compound	system	method	remark	result
hydroxylated wurtzite ZnO(10-10), with 3.0 terminal OH, 3.0 bridging OH and 3.0 H2O per nm²	Zn atom (in C2H5Zn; bonded to C, and to 2 O of the surface) of the adsorbed product of the step O-H* + ZnEt2 → O-ZnEt* + C2H6, coverage 0.75 per nm²	r2SCAN+rVV10	the product may have lower forms	bond length Zn-C 1.94 Å; shortest bond length Zn-O (to the surface) 1.92 Å; longest bond length Zn-O (to the surface) 2.02 Å; height above the adsorbate-free surface's top heavy atom 0.2 Å
AlN(10-10), with one NH2 on each top Al and one H on each top N	Zn atom (in C2H5Zn; bonded to C, and to 2 N of the surface) of the adsorbed product of the step N-H* + ZnEt2 → N-ZnEt* + C2H6, coverage 1.08 per nm²	r2SCAN+rVV10	the product may have lower forms	bond length Zn-C 1.96 Å; shortest bond length Zn-N (to the surface) 1.97 Å; longest bond length Zn-N (to the surface) 2.07 Å; height above the adsorbate-free surface's top heavy atom 0.1 Å